Formula & Case & Functional & Remark & ε(-1/-2) − E$_{VBM}$ (monolayer WS$_{2}$) [eV] \\
\hline
interstitial O near the interface of amorphous HfO2 on monolayer WS2 & 3.7 Å into the amorphous HfO2 from interface 2, bonded to 2 Hf at charge 0, bonded to 4 Hf at charge -2 & HISS & one site in one model; a metastable level in HSE06; includes a wider rearrangement of the stack; its depth differs with its charge; the same calculation in HSE06 missed its lab check & 0.16 \\